{"formula": "reaction InF(NH2)(g) + e⁻ → InF⁺(g) + NH2(g) + 2e⁻", "xc": "r²SCAN-D4//ωB97X-D3(BJ)", "remark": "not checked against measurements", "thermochemical threshold at 0 K [eV]": 10.76}
{"formula": "C-decorated Σ9 (114)[1-10] symmetric tilt grain boundary in bcc W", "case": "1.17 at/nm² of solute", "xc": "DFT-r2SCAN", "remark": "this method missed its lab check", "segregation energy at the most stable site, relative to the most stable site in bulk W (negative = bound) [eV]": -3.21}
{"formula": "(0001)-oriented wurtzite Al0.75Y0.25N between short-circuited tantalum-terminated TaN(111) electrodes", "case": "tFE = 8 cation layers, ordered alloy (minority-cation zigzag chains), B1-TaN strained to match the FE, single domain, abrupt electrode/FE interfaces", "xc": "LDA on r²SCAN+rVV10 geometries", "remark": "the same calculation in HSE06 missed its lab check; the electrode is strained by up to 7.8%; an electrode reconstructed", "electron Schottky barrier height with polarization pointing away from the interface [eV]": 0.80, "n-type Schottky barrier with polarisation pointing towards the interface [eV]": 1.18, "p-type SBH (polarization away from the interface) [eV]": 1.99, "hole barrier height for polarization directed toward the interface [eV]": 1.61}
{"formula": "an O vacancy in amorphous InGaZnO4", "case": "168-atom sample no. 5", "xc": "HISS + transition-state theory with r²SCAN prefactors", "remark": "a learned potential made the glass; not checked against measurements; corrected for the glass's own relaxation", "Arrhenius activation energy of the defect diffusivity (q = +2, 100–400 °C) [eV]": 1.24, "base-10 logarithm of the diffusivity prefactor D0 in cm²/s in the +2 charge state, 100–400 °C": -1.2}
{"formula": "H2O2 adsorbed on bare cubic TaN(100), distorted", "case": "coverage 0.65 per nm², intact", "xc": "r²SCAN+rVV10 in VASP", "remark": "this method missed its lab check; the thin slab distorts; the surface is metastable, as it has a lower form; at best metastable, as a reacted form is lower in r2SCAN+rVV10", "adsorption energy, negative when adsorption is favourable [eV]": -1.23}
{"formula": "Ir", "sg": "Fm-3m", "case": "free-standing 1.16 nm thick (100) film, 6 atomic layers, with 6.7 O atoms/nm² adsorbed in an ordered layer on the top face", "xc": "DFT-r2SCAN", "remark": "not checked against measurements", "E_ads per O atom (vs. ½ O2, negative = exothermic, ZPE excluded) [eV]": -1.95}
{"formula": "CH2NH2(ads) → CH2NH(ads) + H(ads) on Al-terminated γ-TiAl(110)", "xc": "harmonic transition-state theory on rev-vdW-DF2", "remark": "this method missed its lab check on barriers", "log10 of the forward rate coefficient in s⁻¹ at 200 °C": 4.1, "log10 of the forward rate coefficient in s⁻¹ at 300 °C": 5.7, "log10 of the forward rate coefficient in s⁻¹ at 400 °C": 6.8, "log10 of the reverse rate constant in s⁻¹ at 300 °C, per site at unit coverages": 1.2}
{"formula": "α-gallium nitride", "case": "Zn atom occupying a Ga lattice site (ZnGa), charge 0, spin 1/2, about Cs symmetry, nucleus: Ga with 4 N at 1.93 to 1.96 Å, 4.62 Å from the atom with the most spin, mean of 2 alike", "xc": "DD-PBE0 on HSE06 geometries", "remark": "the isotropic part lacks core polarization", "isotropic hyperfine parameter a(⁶⁹Ga) [MHz]": -19.6, "axial hyperfine coupling constant b of ⁶⁹Ga (with A∥ = a + 2b) [MHz]": 1.18}
{"formula": "vacant O site in amorphous In–Ga–Zn oxide (In:Ga:Zn = 2:3:1)", "case": "sample #6 (174 atoms), Fermi level at the CBM, relative to ½O2", "xc": "HISS", "remark": "a learned potential made the glass; not checked against measurements; the highest saddle's energy is only estimated; a lower path may be missing", "formation plus migration energy for long-range diffusion, from the lowest-energy site, charge state +2 [eV]": 4.93}
{"formula": "gas-phase ion-pair formation e⁻ + Mo(NtBu)Me2 → Mo(NtBu)Me⁺ + CH3⁻ + e⁻", "xc": "B2GP-PLYP-D3(BJ)//ωB97X-D3(BJ)", "remark": "not checked against measurements; spin-contaminated", "thermochemical threshold at 0 K [eV]": 9.00}
{"formula": "the reaction Mo((CH3)3CN)2(N(CH3)2)N* → Mo((CH3)3CN)2N* + N(CH3)2* on Mo/N-terminated β-Mo2N(001)", "xc": "rev-vdW-DF2", "remark": "the program warned about an electronic state", "length of the breaking Mo-N bond in the transition state [Å]": 3.43, "abs(ν_imag) at the TS, rigid slab [cm-1]": 121, "q_ads(TS), net Bader charge [e]": -1.85, "zero-point energy contribution to the forward activation barrier [eV]": -0.05}
{"formula": "gaseous RhH(CO)", "case": "name: carbonylhydridorhodium", "xc": "ωB97X-D3(BJ)", "zero-point vibrational energy (ZPVE) [eV]": 0.400}
{"formula": "Al", "sg": "Fm-3m", "case": "Ti-S pair (Ti on Al's site and S off-centre on a vacant Al site), 108-site supercell, 2.42 Å apart, on lattice sites 2.82 Å apart, sharing 4 host neighbours, S beside 5 Al", "xc": "RPBE on rescaled r²SCAN geometries", "remark": "the same calculation in r2SCAN missed its lab check on indium's pairs in Cu and Ag; takes r2SCAN's k-mesh correction, which is too large for this functional; may include binding to the vacancy beside S; the interaction reaches far, so further shells and periodic images may matter", "E_bind (> 0 attractive, < 0 repulsive) [eV]": 0.142}
{"formula": "4H-silicon carbide", "case": "Au atom occupying a Si lattice site (AuSi), ground-state configuration in each charge state", "xc": "DFT-HSE06", "remark": "not checked against measurements", "change in defect formation energy at -1.5% volumetric strain under hydrostatic deformation, charge state 0 [meV]": 194, "change in defect formation energy at +1.5% volumetric strain under hydrostatic deformation, charge state 0 [meV]": -188, "strain-induced shift in formation energy under -2% in-plane biaxial strain on (001), charge state q = 0 [meV]": 446, "strain-induced shift in formation energy under +2% in-plane biaxial strain on (001), charge state q = 0 [meV]": -449, "change in defect formation energy at -1% strain under uniaxial stress along [100] for charge state 0, most favorable orientation [meV]": 86, "change in defect formation energy at +1% strain under uniaxial stress along [100] for charge state 0, most favorable orientation [meV]": -91}
{"formula": "bare Si(100), with buckled dimers (p(2×2))", "case": "one impact of a neutral 5 eV Cl atom, incident along the normal, aimed at a point 0.1 Å from the highest Si atom, on a line that passes 0.10 Å from Si at the top and 1.82 Å from Si 1.4 Å below the top, slab at 0 K", "xc": "r²SCAN+rVV10 on r²SCAN geometries", "remark": "not checked against measurements; one trajectory, not a mean", "lasting energy change (of the relaxed slab holding the Cl and whatever left it, at rest, over the untouched slab and the free projectile) [eV]": -4.07}
{"formula": "Cl at a Si site of the [001] Σ5 (310) symmetric tilt grain boundary in C1 (CaF2-type) NiSi2", "case": "1 solute atom per 0.92 nm²", "xc": "DFT-r2SCAN", "remark": "not checked against measurements; the fracture surfaces are metastable; the cut leaves faces that lie above the crystal's plain ones", "Rice-Wang embrittlement energy per solute atom, signed negative for embrittlers and positive for cohesion enhancers, solute at its lowest-energy site on either fracture surface [eV]": -2.36, "change in work of separation per unit area (solute at its most stable site on either fracture surface) [J m-2]": -0.41, "free-surface segregation energy ΔE_seg^FS in NiSi2, relative to the solute on a substitutional bulk site, for the most stable site on either fracture surface (negative = segregation favored) [eV]": -4.21}